Simulation summary

Compound; Symmetry; System; Method; Remark; Result
ScTiSnN; P6₃mc; neutral N monovacancy, periodic cell with 32 atoms; r²SCAN; -; near-Fermi-level density of states (DOS, window half-width ≈ 0.4 eV) 0.525 states/eV per atom
Zr₂Nb₂CN; P4mm; -; HSE; -; "near-Fermi-level density of states (DOS, window half-width ≈ 0.4 eV) 0.446 states/eV per atom; Hill-averaged shear modulus G_H 97.53 GPa; E_VRH 251.8 GPa; stiffness matrix element C11 366.1 GPa; stiffness matrix element C12 124.7 GPa; stiffness matrix element C13 128.2 GPa"
RaCd₂P₂; I4/mmm; (100) face, t_film = 8.5 Å; sX-LDA; -; E_vac − E_CBM 3.73 eV
InGa₃AlSb₅; Cm; (010) face, t_film = 4.4 Å; HSE; -; surface energy 0.42 J/m^2
Au₈Cu₄Bi; C2/m; neutral Au monovacancy (site 1 of 4), periodic cell with 26 atoms; HSE; -; near-Fermi-level density of states (DOS, window half-width ≈ 0.4 eV) 0.274 states/eV per atom
In₆Se₃S₅; R3m; Cd at the In position (next to 4 S), sublattice concentration 1/12; r2SCAN+SOC; doubtful: it includes the strain energy of another functional's geometry; substitution energy E_sub -0.84 eV
Hf₃Co₂Au₃; P6̄2m; -; r²SCAN; -; near-Fermi-level density of states (DOS, window half-width ≈ 0.4 eV) 0.597 states/eV per atom
pyrite-type GeN2; Pa-3; Cd substituting for Ge, 1 in 8; r²SCAN; -; substitution energy E_sub 3.72 eV
ilmenite-type nickel titanium oxide; -; Mn at the Ti position, 25% Mn doping; PBEsol+U; not the ground state; "total spin magnetic moment of the cell 11 Bohr magnetons; maximum atom-resolved spin moment 3.232 Bohr magnetons"
TiCoAl; Cmcm; (001) face, t_film = 10.0 Å; SevenNet-0 (machine-learned potential); -; surface energy 1.83 J/m^2
Hf5Pd3; P4/mmm; (110) surface, 11.4 Å film; rev-vdW-DF2; doubtful: it includes the strain energy of another functional's geometry; surface energy 1.97 J/m^2
HfRuCo₂B; P2/m; C at the B position, sublattice concentration 1/6; PBEsol+DMFT; -; "long-time d-shell moment in the paramagnet (maximum over sites) 0.287 Bohr magnetons; largest instantaneous d-shell moment m_inst 1.471 Bohr magnetons"